First-principles data

Formula & Symmetry & Functional & Result \\
\hline
Ba3Mg2Sb4 & C2/m & r2SCAN+rVV10 & shortest Sb–Sb distance 2.84 Å; first-neighbor distance r(Mg–Sb) 2.87 Å; first-neighbor distance r(Ba–Sb) 3.47 Å \\
tetragonal CsNa$_{2}$Pu$_{2}$Br$_{7}$ & No. 139 & r2SCAN+rVV10 & first-neighbor distance r(Pu–Br) 2.92 Å; first-neighbor distance r(Na–Br) 2.96 Å; first-neighbor distance r(Cs–Br) 4.09 Å \\